Computed values

W2Co2CS (Pmn2_1) by DFT (PBEsol) -> density of states within about 0.4 eV of the Fermi energy 0.631 states/eV per atom